Compound	Symmetry	Method	Result
MgGa₂O₄(100) surface	P4₁22	r2SCAN meta-GGA	surface energy σ 1.70 J m⁻²
Tl₂ZrTeO₆	R3	HSE06 hybrid DFT	computed direct band gap 3.12 eV; computed energy gap including spin-orbit interaction 3.04 eV
Lu7AgGe4O20	P1	r2SCAN meta-GGA	formation energy -2.80 eV/atom
InAlO₃	Pnma	r2SCAN meta-GGA	magnetic moment per atom 0.00 μB per atom
LaBi₇Sc₇SbO₂₄	R3	r2SCAN meta-GGA	computed bandgap energy 2.46 eV
Th₃(BO₃)₄	I-43d	HSE06 hybrid DFT	computed direct band gap 4.68 eV; computed energy gap including spin-orbit interaction 4.65 eV
Rb₂ZnH₄	Pnma	r2SCAN meta-GGA	bulk elastic modulus 17 GPa
CaAl₃BO₇	C2	HSE06 hybrid DFT	magnetic moment per atom 0.00 μB per atom
HfAl₂Ge(112) surface	I4/mmm	GGA-PBEsol	E_vac − EF 4.32 eV
Na₅Bi₄S₉(112) surface	I4/mmm	r²SCAN+rVV10	E_vac − EF 5.01 eV
CaNi₃O₆	P6₃/m	r²SCAN+U+rVV10	cell volume per atom 11.6 A^3/atom
Ag15BiAl8B8Se32	P-4	r²SCANh	formation energy -0.44 eV/atom